First-principles data

t-phase (P42/nmc) ZrO$_{2}$ with Y and Gd dopants on 6.25% and 6.25% of the cation sites and compensating vacancies on 3.12% of the O sublattice, 0 GPa, Zr$_{28}$Y$_{2}$Gd$_{2}$O$_{62}$ quasirandom supercell, single configuration
functional: r2SCAN+rVV10
remark: not checked against measurements
Hill average of the bulk modulus, K$_{H}$: 186 GPa
modulus of rigidity (Hill average): 58 GPa

polar orthorhombic (Pca21) HfO2 with Yb on 12.5% of the cation sites and compensating vacancies on 3.12% of the O sites, stress-free, one quasi-random Hf28Yb4O62 cell
functional: r2SCAN
remark: not checked against measurements
Hill average of the bulk modulus, K$_{H}$: 211 GPa
modulus of rigidity (Hill average): 95 GPa

monoclinic (P21/c) Hf0.5Zr0.5O2 with Eu on 18.8% of the cation sites and compensating vacancies on 4.69% of the O sites, stress-free, one quasi-random Hf13Zr13Eu6O61 cell
functional: r2SCAN+rVV10
remark: not checked against measurements
Hill average of the bulk modulus, K$_{H}$: 180 GPa
modulus of rigidity (Hill average): 82 GPa

Si-doped t-ZrO$_{2}$ (P42/nmc, 6.25% Si on cation sites), 0 GPa, Zr$_{30}$Si$_{2}$O$_{64}$ quasirandom supercell, single configuration
functional: r2SCAN+rVV10
remark: not checked against measurements
Hill average of the bulk modulus, K$_{H}$: 196 GPa
modulus of rigidity (Hill average): 53 GPa

polar o-Hf$_{0.5}$Zr$_{0.5}$O$_{2}$ with 18.8% of the cations replaced by Ce, 0 GPa, Hf$_{13}$Zr$_{13}$Ce$_{6}$O$_{64}$ quasirandom supercell, single configuration
functional: HSE06
remark: not checked against measurements
Hill average of the bulk modulus, K$_{H}$: 208 GPa
modulus of rigidity (Hill average): 97 GPa

polar orthorhombic (Pca21) HfO$_{2}$ with Pb on 6.25% of the cation sites and compensating vacancies on 3.12% of the O sites, 0 GPa, Hf$_{30}$Pb$_{2}$O$_{62}$ quasirandom supercell, single configuration
functional: LDA
remark: not checked against measurements
Hill average of the bulk modulus, K$_{H}$: 203 GPa
modulus of rigidity (Hill average): 106 GPa

polar orthorhombic (Pca21) Hf0.5Zr0.5O2 with Ti on 3.12% of the cation sites, stress-free, one quasi-random Zr16Hf15TiO64 cell
functional: HSE06
remark: not checked against measurements
Hill average of the bulk modulus, K$_{H}$: 196 GPa
modulus of rigidity (Hill average): 110 GPa

polar orthorhombic (Pca21) Hf$_{0.25}$Zr$_{0.75}$O$_{2}$ with Sr on 3.12% of the cation sites and compensating vacancies on 1.56% of the O sites, 0 GPa, Zr$_{24}$Hf$_{7}$SrO$_{63}$ quasirandom supercell, single configuration
functional: LDA
remark: not checked against measurements
Hill average of the bulk modulus, K$_{H}$: 216 GPa
modulus of rigidity (Hill average): 104 GPa

Hf$_{0.5}$Zr$_{0.5}$O$_{2}$:(Mg,W) in the polar Pca2₁ phase, on 3.12% and 3.12% of cation sites respectively, 0 GPa, Hf$_{15}$Zr$_{15}$MgWO$_{64}$ quasirandom supercell, single configuration
functional: LDA
remark: not checked against measurements
Hill average of the bulk modulus, K$_{H}$: 222 GPa
modulus of rigidity (Hill average): 111 GPa

polar orthorhombic (Pca21) ZrO2 with N on 1.56% of the anion sites and F on 1.56% of the anion sites, fully relaxed Zr$_{32}$O$_{62}$NF supercell
functional: r2SCAN+rVV10
remark: not checked against measurements
Hill average of the bulk modulus, K$_{H}$: 213 GPa
modulus of rigidity (Hill average): 109 GPa

charge-compensated Cr-doped tetragonal Hf$_{0.5}$Zr$_{0.5}$O$_{2}$ (P42/nmc) with Cr on 6.25% of cation sites and vacancies on 1.56% of O sites, 0 GPa, Hf$_{15}$Zr$_{15}$Cr$_{2}$O$_{63}$ quasirandom supercell, single configuration
functional: r2SCAN+rVV10
remark: not checked against measurements; the tetragonal cell is distorted, and is tetragonal only on average
Hill average of the bulk modulus, K$_{H}$: 176 GPa
modulus of rigidity (Hill average): 54 GPa

polar orthorhombic (Pca21) HfO$_{2}$ with Al on 18.8% of the cation sites and compensating vacancies on 4.69% of the O sites, 0 GPa, Hf$_{26}$Al$_{6}$O$_{61}$ quasirandom supercell, single configuration
functional: LDA
remark: not checked against measurements; the polar phase is strongly distorted; uncertain, as one strain is very soft
Hill average of the bulk modulus, K$_{H}$: 184 GPa
modulus of rigidity (Hill average): 66 GPa

polar orthorhombic (Pca21) ZrO$_{2}$ with Mn on 9.38% of the cation sites and compensating vacancies on 4.69% of the O sites, 0 GPa, Zr$_{29}$Mn$_{3}$O$_{61}$ quasirandom supercell, single configuration
functional: PBEsol
remark: not checked against measurements; a more distorted form of the stress-free polar phase is lower
Hill average of the bulk modulus, K$_{H}$: 180 GPa
modulus of rigidity (Hill average): 79 GPa

polar o-HfO$_{2}$ with 6.25% of the cations replaced by Si, 0 GPa, Hf$_{30}$Si$_{2}$O$_{64}$ quasirandom supercell, single configuration
functional: HSE06
remark: not checked against measurements; uncertain, as one strain is very soft
Hill average of the bulk modulus, K$_{H}$: 152 GPa
modulus of rigidity (Hill average): 71 GPa

dual cation-doped m-Hf$_{0.5}$Zr$_{0.5}$O$_{2}$ (P21/c) with La on 6.25% and Ge on 3.12% of cation sites and charge-compensating vacancies on 1.56% of O sites, 0 GPa, Zr$_{15}$Hf$_{14}$La$_{2}$GeO$_{63}$ quasirandom supercell, single configuration
functional: r2SCAN+rVV10
remark: not checked against measurements
Hill average of the bulk modulus, K$_{H}$: 169 GPa
modulus of rigidity (Hill average): 84 GPa

P21/c HfO$_{2}$ with 6.25% of the cations replaced by Sn, 0 GPa, Hf$_{30}$Sn$_{2}$O$_{64}$ quasirandom supercell, single configuration
functional: r2SCAN+rVV10
remark: not checked against measurements
Hill average of the bulk modulus, K$_{H}$: 188 GPa
modulus of rigidity (Hill average): 100 GPa